Os7Cr2C (P-6m2) by DFT (r2SCAN) → G-modulus 237 GPa, tensile modulus 579 GPa
CuFeO(PO4) (Pnma) by r2SCAN+U → G-modulus 58 GPa, tensile modulus 153 GPa
CsCl-type RuSi by DFT (r2SCAN) → G-modulus 122 GPa, tensile modulus 321 GPa
HgCd2 (I4/mmm) by r2SCAN+rVV10 → G-modulus 13 GPa, tensile modulus 37 GPa
Ni2SiO6 (P-31m) by r2SCAN+U+rVV10 → G-modulus 175 GPa, tensile modulus 437 GPa
MnAuSn (F-43m) by DFT (r2SCAN) → G-modulus 29 GPa, tensile modulus 78 GPa
ScGeS3 (P-31m) by r2SCAN+rVV10 → G-modulus 20 GPa, tensile modulus 50 GPa
LiMnCu6 (Fm-3m) by DFT (r2SCAN) → G-modulus 50 GPa, tensile modulus 133 GPa
CaO2 (C2/c) by DFT (r2SCAN) → G-modulus 48 GPa, tensile modulus 123 GPa
Cs3CuO3 (Pbca) by r2SCAN+U → G-modulus 12 GPa, tensile modulus 31 GPa
CuNaO (I4/mmm) by r2SCAN+U → G-modulus 24 GPa, tensile modulus 62 GPa
MnCoBi2O6 (P21/c) by r2SCAN+U → G-modulus 64 GPa, tensile modulus 160 GPa
Al2CaGe2 (P-3m1) by DFT (r2SCAN) → G-modulus 48 GPa, tensile modulus 116 GPa
TiSc2B4N (R-3m) by DFT (r2SCAN) → G-modulus 212 GPa, tensile modulus 481 GPa
ordered Nb3In0.5Al0.5 (Pm-3) by DFT (r2SCAN) → G-modulus 37 GPa, tensile modulus 104 GPa
NH4AlGeO4 (I-4) by DFT (r2SCAN) → G-modulus 30 GPa, tensile modulus 78 GPa
Zr2YN3 (P-3m1) by DFT (r2SCAN) → G-modulus 150 GPa, tensile modulus 370 GPa
Re4MoSi3 (I4/mcm) by DFT (PBEsol) → G-modulus 107 GPa, tensile modulus 288 GPa
GaCr2B (P63/mmc) by DFT (PBEsol) → G-modulus 119 GPa, tensile modulus 296 GPa
HgBa2TeO6 (Fm-3m) by DFT (r2SCAN) → G-modulus 35.6 GPa, tensile modulus 97.2 GPa
CuAg2Zn3 (P4/mmm) by DFT (PBEsol) → G-modulus 28 GPa, tensile modulus 78 GPa
AlZnAsSe (P3m1) by r2SCAN+rVV10 → G-modulus 36 GPa, tensile modulus 94 GPa
ZnGaO4B (Pnma) by DFT (r2SCAN) → G-modulus 68 GPa, tensile modulus 182 GPa
ScTe (P4/nmm) by r2SCAN+rVV10 → G-modulus 34 GPa, tensile modulus 87 GPa